Within HISS, the (10-11) surface of Co2ZnSn4 in R-3m (7.2 Å film) is found to have a theoretical band gap of 0.00 eV.

Within optB88-vdW, the (100) face of BaInP in Pnma (7.6 Å film) is found to have a theoretical band gap of 0.00 eV.

Within HSE06, the (001) face of TlFeBr₄ in Pnna (5.1 Å film) (remark: not the ground state) is found to have a theoretical band gap of 3.13 eV.

The (100) face of BeZn₃Se₄ in I4̄2m (8.3 Å film) was studied in HSE06, where its theoretical band gap equals 1.80 eV.